Computed values

compound, symmetry, method, formation energy per atom [eV per atom]
Be3Tc2Zn, P6_3/mmc, r²SCAN, -0.3
Cl6NaU2, P-3, r²SCAN+rVV10, -2.1